HSE06 hybrid DFT gives V2CrO5 [C2/c] a calculated band gap of 2.3 eV.